When NiAuSn8 (#21) (+3% uniaxial deformation along [001]) is calculated with PBE, the density of states within about 0.2 eV of the Fermi energy is 0.428 states/eV per atom and the σ (uniaxial, tension positive) is 2.395 GPa. When Ru3Co (R-3m) is calculated with PBEsol (remark: doubtful), the density of states within about 0.2 eV of the Fermi energy is 1.218 states/eV per atom and the largest single-site spin moment (m_max) is 1.204 μ_B. When Mg2CeLa (#225) (biaxially strained by +0.5% in the (001) plane) is calculated with r²SCAN+rVV10, the density of states within about 0.2 eV of the Fermi energy is 1.766 states/eV per atom, the average v_F is 1.493 10⁵ m/s, the spin polarization ratio near the Fermi energy is 46.74 % and the largest single-site spin moment (m_max) is 0.957 μ_B. When MgN2 (#139) is calculated with PBEsol, the density of states within about 0.2 eV of the Fermi energy is 0.509 states/eV per atom and the average v_F is 4.273 10⁵ m/s. When InGaNSb (#156) (in the InAlNSb lattice) is calculated with r²SCAN, the density of states within about 0.2 eV of the Fermi energy is 0.172 states/eV per atom. We ran TPSS on cubic Laves phase HfV2 and found that its density of states within about 0.2 eV of the Fermi energy is 2.207 states/eV per atom. When hexagonal tantalum diboride is calculated with r²SCAN, the density of states within about 0.2 eV of the Fermi energy is 0.333 states/eV per atom and the average v_F is 8.977 10⁵ m/s. We ran PBEsol on Ni2Cu5 (#12) (biaxially strained by -1% in the (001) plane) and found that its density of states within about 0.2 eV of the Fermi energy is 0.589 states/eV per atom.